Simulation summary

When W₃MoSi₈ in C2/m is calculated with PET-OMat-S (machine-learned potential), the incompressibility is 212 GPa.